{"formula": "MgPd3", "sg": "Fm-3m", "xc": "r²SCAN", "formation energy [eV/atom]": -0.43}